First-principles data

Crystal; Space group; System; Method; Remark; Result
BaCaCu2Si2; P-3m1; -; r2SCAN; -; DOS within ~0.2 eV of E_F 0.654 states/eV per atom
ThNiAl(101̄0) surface; P6̄2m; 18.0-Å-thick slab; MGGAC; -; DOS within ~0.2 eV of E_F 0.536 states/eV per atom
WPt4; I4/m; (110) surface, 8.8 Å film; HSE06; -; DOS within ~0.2 eV of E_F 0.553 states/eV per atom
RhPtPd₂Ga₂; -; slab cut parallel to the (110) plane, thickness ≈ 7 Å, indices referred to the ordered cell, In substituted for the outermost Ga; HSE06; -; DOS within ~0.2 eV of E_F 0.426 states/eV per atom
ScNbGe; P4/nmm; (001) surface, 22.1 Å film; HSE06; -; DOS within ~0.2 eV of E_F 0.730 states/eV per atom
Ca₃Mg₄; I4/mmm; -; WC; doubtful; DOS within ~0.2 eV of E_F 0.602 states/eV per atom
LaIrGe(001) surface; P2₁3; 12.9-Å-thick slab; HSE06; -; DOS within ~0.2 eV of E_F 0.410 states/eV per atom
La₂SnSe; -; slab cut parallel to the (010) plane, thickness: approx. 12 Å, indexing: ordered cell; PBEsol; -; DOS within ~0.2 eV of E_F 0.522 states/eV per atom
NbReS₂Te₂(110) surface; Imm2; 15.3-Å-thick slab; PBEsol; -; DOS within ~0.2 eV of E_F 0.498 states/eV per atom
AmP; Fm-3m; (001) surface, 11.2 Å film; PBEsol+SOC; -; "DOS within ~0.2 eV of E_F 2.105 states/eV per atom; largest local magnetic moment (spin contribution) 5.755 μ_B; maximum on-site orbital magnetic moment (absolute value) 1.123 μ_B"
CaMg5Y4; P4/mmm; -; r2SCAN; -; DOS within ~0.2 eV of E_F 0.981 states/eV per atom
Ti3TaNb; -; (110) film, about 10 Å thick (on the ordered crystal's own axes), with Sc for the outermost Nb; BEEF-vdW; -; DOS within ~0.2 eV of E_F 1.621 states/eV per atom
Ta₄Cr; -; slab cut parallel to the (100) plane, roughly 7 Å in thickness, corresponding to a {210} face of the cubic parent; PBEsol; -; DOS within ~0.2 eV of E_F 1.159 states/eV per atom
LaRhGe; P63/mmc; (11-20) surface, 8.5 Å film; HSEsol; -; DOS within ~0.2 eV of E_F 0.406 states/eV per atom
Nb₃W₂Mo₂(101̄1) surface; R3̄m; 3.8-Å-thick slab; r2SCAN+SOC; -; DOS within ~0.2 eV of E_F 1.133 states/eV per atom
RuRh4Al5; P4/mmm; -; PBEsol; -; DOS within ~0.2 eV of E_F 0.227 states/eV per atom
UHg2; P6/mmm; (11-20) surface, 12.7 Å film; HSE06; -; "DOS within ~0.2 eV of E_F 0.470 states/eV per atom; spin polarisation in the vicinity of the Fermi level -14.29 %; largest local magnetic moment (spin contribution) 2.729 μ_B"
Rh₂Ni₃; -; slab cut parallel to the (001) plane, ≈13-Å-thick layer, film plane {110} in the underlying cubic frame, outermost Ni exchanged for Pt; r2SCAN; -; "DOS within ~0.2 eV of E_F 1.286 states/eV per atom; spin polarisation in the vicinity of the Fermi level -28.03 %; largest local magnetic moment (spin contribution) 0.938 μ_B"
In₃Sb₂; P3̄m1; -; HSE06; -; DOS within ~0.2 eV of E_F 0.309 states/eV per atom
LaPtRhGe₂; -; slab cut parallel to the (100) plane, thickness ≈ 8 Å, indices referred to the ordered cell, Ru substituted for the outermost Pt; PBEsol; -; DOS within ~0.2 eV of E_F 0.522 states/eV per atom
Mg₃YCu₃(0001) surface; P6₃/m; 8.7-Å-thick slab; LDA; -; DOS within ~0.2 eV of E_F 0.592 states/eV per atom
Sc2SeS; R3m; (11-20) surface, 10.9 Å film; r2SCAN; -; DOS within ~0.2 eV of E_F 0.591 states/eV per atom
ZrMnPt₂(100) surface; I4/mmm; 10.0-Å-thick slab; mBEEF; -; "DOS within ~0.2 eV of E_F 0.651 states/eV per atom; spin polarisation in the vicinity of the Fermi level -17.59 %; largest local magnetic moment (spin contribution) 4.411 μ_B"
Sr₂CaGa₂Ge₂(010) surface; Immm; 6.9-Å-thick slab; PBEsol; doubtful; DOS within ~0.2 eV of E_F 0.573 states/eV per atom